OFR2 gives neutral gallium on the rhodium site in Ga₆Ir₂Rh (P3̄m1) (36-atom cell, from the pure elements) (remark: doubtful: it includes the strain energy of another functional's geometry) an energy of formation of 1.30 eV.
OFR2 gives a neutral tungsten-site vacancy in Nb₃W (R3̄m) (32-atom cell, Nb-rich) (remark: doubtful: it includes the strain energy of another functional's geometry) an energy of formation of 3.43 eV.
DFT (LDA) gives neutral tungsten on the vanadium site in V₄W₅ (I4/mmm) (27-atom cell, W-rich) (remark: doubtful: it includes the strain energy of another functional's geometry) an energy of formation of -0.41 eV.
DFT-HSE06 predicts that neutral interstitial nitrogen in Mo₃N₂W (P4̄m2) (24-atom cell, from the pure elements) (remark: doubtful: it includes the strain energy of another functional's geometry) has an energy of formation of -0.39 eV.
r²SCAN+SOC gives a neutral Sn interstitial in TiTaSn4 (I4/mcm) (24-atom cell, from the pure elements) an energy of formation of 2.11 eV.
DFT-PBEsol gives a neutral gallium-site vacancy in Ag₂Ga₂STe₃ (C2) (32-atom cell, from the pure elements) an energy of formation of 2.43 eV.
HSE06+D3(BJ) predicts that a neutral Se vacancy (site 8 of 8) in In3Ga5Se8 (P3m1) (64-atom cell, from the pure elements) (remark: doubtful: it includes the strain energy of another functional's geometry) has an energy of formation of 2.52 eV.
BEEF-vdW gives neutral platinum on the gallium site (5-fold site) in Cu₄Ga₃PtY₂ (P4̄m2) (30-atom cell, from the pure elements) (remark: doubtful: it includes the strain energy of another functional's geometry) an energy of formation of -0.18 eV.
OFR2 predicts that a neutral Co vacancy in NbCoAl5 (P4/mmm) (28-atom cell, from the pure elements) (remark: doubtful: it includes the strain energy of another functional's geometry) has an energy of formation of 2.03 eV.
PET-MAD-S 1.6 (machine-learned potential) predicts that neutral palladium on the lanthanum site (18-fold site) in BLaNi₃Pd (P6/mmm) (36-atom cell, from the pure elements) has an energy of formation of 1.64 eV.
PET-OMAD-S (machine-learned potential) predicts that neutral nitrogen at an interstitial site in AgIn₂ (Fm3̄m) (24-atom cell, In-rich) has an energy of formation of 2.12 eV.
AM05 gives a neutral cesium-site vacancy in CsMgBr₃ (cesium magnesium bromide) (P6₃/mmc) (30-atom cell, from the pure elements) (remark: doubtful: it includes the strain energy of another functional's geometry) an energy of formation of 4.79 eV.
DFT-HSE06 gives a neutral Rh vacancy (site 1 of 3) in CaY2Rh9 (C2/m) (36-atom cell, from the pure elements) (remark: doubtful: it includes the strain energy of another functional's geometry) an energy of formation of 2.12 eV.
r²SCAN+D3(BJ) predicts that a neutral Rb vacancy in Rb2Li2ZrTe4 (C2) (36-atom cell, from the pure elements) (remark: doubtful: it includes the strain energy of another functional's geometry) has an energy of formation of 3.50 eV.
DFT-r2SCAN gives neutral cobalt on the nickel site (site 4 of 7) in CoNi₁₀Pd (Imm2) (36-atom cell, from the pure elements) an energy of formation of -0.17 eV.
DFT-r2SCAN predicts that a neutral Mo vacancy (site 1 of 3) in Nb4WMo5 (P4/mmm) (40-atom cell, from the pure elements) has an energy of formation of 3.07 eV.
DFT-PBEsol gives a neutral molybdenum-site vacancy (8-fold site) in Mo₃Ta₂ (I4/mmm) (25-atom cell, Mo-rich) an energy of formation of 3.42 eV.
OFR2 gives a neutral copper-site vacancy in Cu₂InMg (P6₃/mmc) (32-atom cell, from the pure elements) (remark: doubtful: it includes the strain energy of another functional's geometry) an energy of formation of 0.64 eV.
optB88-vdW gives neutral silicon on the ruthenium site (12-fold site) in Ru₇Si₆Zr₄ (Im3̄m) (34-atom cell, from the pure elements) (remark: doubtful: it includes the strain energy of another functional's geometry) an energy of formation of -0.30 eV.
DFT (LDA) gives a neutral Se vacancy (next to 1 Ca, 3 Sc and 2 Y) in CaYSc2Se4 (P2/m) (32-atom cell, from the pure elements) (remark: doubtful: it includes the strain energy of another functional's geometry) an energy of formation of 4.36 eV.
DFT-HSE06 gives a neutral cadmium-site vacancy (next to 2 S and 2 Se) in Cd₄SSe₃ (Amm2) (32-atom cell, from the pure elements) (remark: doubtful: it includes the strain energy of another functional's geometry) an energy of formation of 4.71 eV.
PET-OMat-S+D3(BJ) (machine-learned potential) predicts that a neutral zinc-site vacancy in MgTe₂Zn (Pnma) (32-atom cell, from the pure elements) has an energy of formation of 2.02 eV.
DFT-HSE06 gives a neutral La vacancy in LaTa2Ir2 (I4/mmm) (25-atom cell, from the pure elements) (remark: doubtful: it includes the strain energy of another functional's geometry) an energy of formation of 4.57 eV.
DFT-r2SCAN predicts that a neutral tellurium-site vacancy (site 4 of 4) in GaIn₇Te₈ (C2) (32-atom cell, from the pure elements) (remark: doubtful: it includes the strain energy of another functional's geometry) has an energy of formation of 1.43 eV.